Compound; Symmetry; Theory; Result
Y4Ni2AlGe4; C2/m, No. 12; r2SCAN; "reflectivity (450 nm) 48 %; reflectivity (550 nm) 50 %; reflectivity (633 nm) 52 %; reflectivity (650 nm) 51 %"
Sc3Mg3PdGe2; P-62m, No. 189; r2SCAN; DOS at E_F 0.25 per eV per atom